{"formula": "MoOCl⁺ + OH⁻ channel in the electron-impact ion-pair dissociation of gas-phase MoOCl(OH)", "xc": "ωB97M-V//ωB97X-D3(BJ)", "remark": "not checked against measurements", "thermochemical threshold energy at 0 K [eV]": 11.12}
{"formula": "the gas-phase dissociative electron attachment e⁻ + ZnH(SMe) → ZnH⁻ + SMe", "xc": "PBE0-D3(BJ)//ωB97X-D3(BJ)", "remark": "not checked against measurements", "thermochemical threshold energy at 0 K [eV]": 2.50}
{"formula": "the gas-phase dissociative electron attachment e⁻ + HCN → CN + H⁻", "case": "parent molecule: hydrogen cyanide", "xc": "B2GP-PLYP-D3(BJ)//ωB97X-D3(BJ)", "remark": "not checked against measurements", "thermochemical threshold energy at 0 K [eV]": 5.00}
{"formula": "gas-phase dissociative electron attachment e⁻ + C5Me5H → C5Me5 + H⁻", "case": "parent molecule: pentamethylcyclopentadiene", "xc": "r2SCAN-D4//ωB97X-D3(BJ)", "remark": "not checked against measurements", "thermochemical threshold energy at 0 K [eV]": 2.38}
{"formula": "gas-phase dissociative electron attachment e⁻ + MnMe(CO)2 → Mn(CO)2⁻ + CH3", "xc": "B2GP-PLYP-D3(BJ)//ωB97X-D3(BJ)", "remark": "not checked against measurements; spin-contaminated; a ground state's spin is unsure", "thermochemical threshold energy at 0 K [eV]": 1.50}
{"formula": "gas-phase dissociative electron attachment e⁻ + InMe(O2CH) → In(O2CH)⁻ + CH3", "xc": "ωB97M-V//ωB97X-D3(BJ)", "remark": "not checked against measurements", "thermochemical threshold energy at 0 K [eV]": 0.46}
{"formula": "gas-phase dissociative electron attachment e⁻ + Al(OMe) → Al⁻ + OCH3", "xc": "CCSD(T)//ωB97X-D3(BJ)", "remark": "not checked against measurements", "thermochemical threshold energy at 0 K [eV]": 4.66}
{"formula": "the gas-phase dissociative ionization e⁻ + HfCl3(NC4H8) → HfCl2(NC4H8) + Cl⁺ + 2 e⁻", "case": "ligand: pyrrolidino", "xc": "B2GP-PLYP-D3(BJ)//ωB97X-D3(BJ)", "remark": "not checked against measurements", "thermochemical threshold energy at 0 K [eV]": 18.24}
{"formula": "the gas-phase dissociative electron attachment e⁻ + MgMeCl → MgCl⁻ + CH3", "xc": "r2SCAN-D4//ωB97X-D3(BJ)", "remark": "not checked against measurements", "thermochemical threshold energy at 0 K [eV]": 1.07}
{"formula": "RhI3⁻ + I dissociation channel of electron attachment to an isolated RhI4 molecule", "xc": "r2SCAN-D4//ωB97X-D3(BJ)", "remark": "not checked against measurements; a ground state's spin is unsure", "thermochemical threshold energy at 0 K [eV]": -1.93}
{"formula": "gas-phase electron-impact dissociative ionization e + SiF(OH)3 → Si(OH)3⁺ + F + 2e", "xc": "ωB97M-V//ωB97X-D3(BJ)", "remark": "not checked against measurements", "thermochemical threshold energy at 0 K [eV]": 13.66}
{"formula": "dissociative electron ionisation of an isolated TeCl(SH) molecule into TeCl⁺, neutral SH and 2 outgoing electrons", "xc": "CCSD(T)//ωB97X-D3(BJ)", "remark": "not checked against measurements", "thermochemical threshold energy at 0 K [eV]": 11.03}
{"formula": "the gas-phase dissociative ionization e⁻ + Re(O)H → ReO⁺ + H + 2 e⁻", "xc": "r2SCAN-D4//ωB97X-D3(BJ)", "remark": "not checked against measurements; a ground state's spin is unsure", "thermochemical threshold energy at 0 K [eV]": 11.71}
{"formula": "gas-phase DEA channel TeO2(OH) + e⁻ → TeO2⁻ + OH", "xc": "CCSD(T)//ωB97X-D3(BJ)", "remark": "not checked against measurements", "thermochemical threshold energy at 0 K [eV]": -0.72}
{"formula": "dissociative electron ionisation of an isolated WCl5(AsH3) molecule into WCl5⁺, neutral AsH3 and 2 outgoing electrons", "xc": "B2GP-PLYP-D3(BJ)//ωB97X-D3(BJ)", "remark": "not checked against measurements", "thermochemical threshold energy at 0 K [eV]": 9.11}
{"formula": "RuO2F2⁻ + O dissociation channel of electron attachment to an isolated RuO3F2 molecule", "xc": "PBE0-D3(BJ)//ωB97X-D3(BJ)", "remark": "not checked against measurements", "thermochemical threshold energy at 0 K [eV]": -1.59}
{"formula": "the gas-phase dissociative electron attachment e⁻ + OsO2Cl2 → OsOCl2 + O⁻", "xc": "B2GP-PLYP-D3(BJ)//ωB97X-D3(BJ)", "remark": "not checked against measurements", "thermochemical threshold energy at 0 K [eV]": 3.57}
{"formula": "gas-phase dissociative electron attachment e⁻ + TeH(iPr) → Te(iPr) + H⁻", "xc": "B2GP-PLYP-D3(BJ)//ωB97X-D3(BJ)", "remark": "not checked against measurements; a structure keeps a stray imaginary mode", "thermochemical threshold energy at 0 K [eV]": 2.11}
{"formula": "the gas-phase ion-pair formation e⁻ + GeMe3(NHMe) → GeMe3⁻ + NHMe⁺ (rearranged) + e⁻", "xc": "PBE0-D3(BJ)//ωB97X-D3(BJ)", "remark": "not checked against measurements", "thermochemical threshold energy at 0 K [eV]": 8.34}
{"formula": "gas-phase dissociative electron attachment e⁻ + dmae → CH2NMe2⁻ + HCHO", "case": "parent molecule: 2-dimethylaminoethoxyl radical", "xc": "CCSD(T)//ωB97X-D3(BJ)", "remark": "not checked against measurements", "thermochemical threshold energy at 0 K [eV]": 0.34}
{"formula": "gas-phase DEA channel Nb(NH2)4 + e⁻ → Nb(NH2)3⁻ + NH2", "xc": "ωB97M-V//ωB97X-D3(BJ)", "remark": "not checked against measurements; a ground state's spin is unsure", "thermochemical threshold energy at 0 K [eV]": 3.83}
{"formula": "process AsI2(g) + e⁻ → AsI(g) + I⁺(g) + 2e⁻", "xc": "PBE0-D3(BJ)//ωB97X-D3(BJ)", "remark": "not checked against measurements", "thermochemical threshold energy at 0 K [eV]": 12.43}
{"formula": "gas-phase dissociative ionization e⁻ + Al(EtCp)Me → AlMe + EtCp⁺ + 2 e⁻", "xc": "B2GP-PLYP-D3(BJ)//ωB97X-D3(BJ)", "remark": "not checked against measurements; a ground state's spin is unsure", "thermochemical threshold energy at 0 K [eV]": 9.78}
{"formula": "gas-phase dissociative electron attachment e⁻ + InH(OtBu) → InH + OtBu⁻", "xc": "CCSD(T)//ωB97X-D3(BJ)", "remark": "not checked against measurements", "thermochemical threshold energy at 0 K [eV]": 0.09}
{"formula": "the gas-phase dissociative electron attachment e⁻ + Rh(C2H4)(CO) → Rh(C2H4)⁻ + CO", "xc": "r2SCAN-D4//ωB97X-D3(BJ)", "remark": "not checked against measurements", "thermochemical threshold energy at 0 K [eV]": 1.46}
{"formula": "the gas-phase dissociative electron attachment e⁻ + Rh(SiH3)(CO)4 → Rh(CO)4 + SiH3⁻", "xc": "r2SCAN-D4//ωB97X-D3(BJ)", "remark": "not checked against measurements", "thermochemical threshold energy at 0 K [eV]": 1.27}
{"formula": "dissociative electron ionisation of an isolated SiF(NCO) molecule into SiF⁺, neutral NCO and 2 outgoing electrons", "xc": "ωB97M-V//ωB97X-D3(BJ)", "remark": "not checked against measurements", "thermochemical threshold energy at 0 K [eV]": 12.13}
{"formula": "gas-phase dissociative electron attachment e⁻ + Mo(NtBu)H → MoH⁻ + NtBu", "xc": "ωB97M-V//ωB97X-D3(BJ)", "remark": "not checked against measurements; a ground state's spin is unsure", "thermochemical threshold energy at 0 K [eV]": 3.45}
{"formula": "the gas-phase dissociative electron attachment e⁻ + MoO2Br2 → MoO2Br⁻ + Br", "xc": "PBE0-D3(BJ)//ωB97X-D3(BJ)", "remark": "not checked against measurements; a ground state's spin is unsure", "thermochemical threshold energy at 0 K [eV]": 1.06}
{"formula": "gas-phase dissociative electron attachment e⁻ + Mo(OMe)3 → Mo(OMe)2 + OCH3⁻", "xc": "ωB97M-V//ωB97X-D3(BJ)", "remark": "not checked against measurements; a ground state's spin is unsure", "thermochemical threshold energy at 0 K [eV]": 2.36}
{"formula": "gas-phase dissociative ionization e⁻ + BH3(NHMe2) → BH2(NHMe2) + H⁺ + 2 e⁻", "xc": "CCSD(T)//ωB97X-D3(BJ)", "remark": "not checked against measurements", "thermochemical threshold energy at 0 K [eV]": 17.92}
{"formula": "the gas-phase dissociative electron attachment e⁻ + MoCl3Br2 → MoCl3Br⁻ + Br", "xc": "B2GP-PLYP-D3(BJ)//ωB97X-D3(BJ)", "remark": "not checked against measurements", "thermochemical threshold energy at 0 K [eV]": -1.14}